[DFT-PBEsol] ZnLa2Sb4 (P-4m2): net moment = 0.00 μB per atom
[r2SCAN+rVV10] Ga2KRbO4 (Pbca): volume = 15.5 Å³ per atom
[DFT-r2SCAN] AlTaMg2B8 (P6/mmm): volume = 9.1 Å³ per atom
[harmonic phonons (r2SCAN+U, with PBEsol+U's Born charges)] MnCr2O4 (Fd-3m), element: Cr: root-mean-square displacement of Cr along one axis at 0 K by r2SCAN+U = 0.0355 Å, root-mean-square displacement of Cr along one axis at 298 K by r2SCAN+U = 0.057 Å